DFT results

With GGA-PBEsol, we obtain for W7Mo (space group R-3m, #166) a G-modulus of 150 GPa and an elastic modulus of 390 GPa. Calculations on Mo5B3 (space group I4/mcm, #140) with r²SCAN yield a G-modulus of 179 GPa and an elastic modulus of 450 GPa.